formula  case  theory  remark  out-of-plane IR intensity per cell [km/mol]
α-cristobalite SiO2(101) with 4.9 single silanols per nm²  band of the bend of OH bonded to Si (mixed with the Si-O stretch of OH bonded to Si; 2 modes per cell) at the reacting site before the step O-SiMe3* + InMe3 → O-InMe2* + SiMe4 (earlier: SiMe3(NMe2) binds at O-H and loses NMe2 as HNMe2), 1.6 nm² cell  DFT (PBEsol)  not checked against measurements  200